| compound | space group | theory | result |
|---|---|---|---|
| PbCu2FeSe4 | I-42m | r2SCAN | net moment 0.00 μB/atom |
| Pb₃GeO₅ | P2₁ | r2SCAN | lattice thermal conductivity in its best direction at 300 K by the Boltzmann equation in r2SCAN 1.00 W/(m K) |